Calculated properties

Crystal	Symmetry	System	Theory	Result
LiBaBO$_{3}$	P2$_{1}$/c	B-site Zn, 1/8 substitution	WC	net μ_spin per cell 0.994 μ_B; maximum site-projected spin moment 0.297 μ_B
monoclinic indium orthovanadate	C2/m, #12	Ge on the O site (Ge_O) (site 4 of 5), 1 out of 16	GGA-PBEsol	net μ_spin per cell 2 μ_B